Calculated properties

| compound | space group | system | theory | calculated band-gap energy [eV] |
|---|---|---|---|---|
| Zr2Ru3GeSi3 | Amm2, #38 | at the lattice parameters of Zr2Ru3PdSi3 | HSE06 hybrid DFT | 0.00 |